| Compound | Space group | Case | Functional | Remark | Result |
|---|---|---|---|---|---|
| ordered In0.375Ga0.375Al0.25N | R3m, #160 | - | r2SCAN | without LO-TO splitting | top zone-centre optical mode 821 cm^-1 |
| ordered GeS1.75Te0.25 | Pm, #6 | - | rVV10 | without LO-TO splitting | top zone-centre optical mode 361 cm^-1 |
| ZnAl4As4S | R3m, #160 | - | PET-OMat-S (machine-learned potential) | - | GH 38.20 GPa; Young's modulus (Voigt–Reuss–Hill average) 96.00 GPa; single-crystal elastic constant C11 122.9 GPa; single-crystal elastic constant C12 40.48 GPa; single-crystal elastic constant C13 32.71 GPa; single-crystal elastic constant C33 134.2 GPa |
| NiWO4 (nickel tungsten oxide) | P2/c, #13 | - | PBEsol+U | not the ground state | net spin moment 0.33 Bohr magnetons per atom |
| Hf6PtAl2 | P-62m, #189 | pressurized to 8 GPa | rVV10 | - | electronic density of states near the Fermi level (within about 0.2 eV) 0.813 states/eV per atom |
| HfZrMoIr | P4mm, #99 | - | r2SCAN | - | E_f -0.54 eV/atom |
| Cd2Ge2BiAs3 | C2, #5 | - | r2SCAN+rVV10 | - | volume 27.0 Å3/atom |
| Hg2SiSe2S2 | P1, #1 | - | r2SCAN | - | static dielectric constant 16.3 |
| BeZn7S5Se3 | P3m1, #156 | - | r2SCAN | - | lowest zone-centre optic mode frequency (negative when imaginary) 31.67 cm^-1; average lattice thermal conductivity at 300 K 13.99 W/m-K; κph(300 K) perpendicular to the c axis 15.69 W/m-K; c-axis κ_lat at 300 K 10.61 W/m-K; directionally averaged lattice thermal conductivity at 300 K without isotope scattering 14.66 W/m-K |
| In2GaAsSb2 | Cm, #8 | - | r2SCAN | - | electronic density of states near the Fermi level (within about 0.2 eV) 0.379 states/eV per atom |
| Au2AlAsS4 | P1, #1 | - | PBEsol | - | bulk modulus B 21 GPa |
| BePbS2 | Pmc21 | - | PBEsol | - | conduction-band effective mass 0.53 mₑ |
| ordered Mg0.25Cd0.75O | Pmmm, #47 | - | r2SCAN | - | volume 12.3 Å3/atom |
| Ga2STe2 | Imm2, #44 | - | DD-r2SCANH | - | computed band-gap energy 2.48 eV |
| TaAsP | P-1, #2 | - | PBEsol | - | volume 16.7 Å3/atom |
| SrAu2AlSn | Imm2, #44 | - | HSE06 | - | volume 23.4 Å3/atom |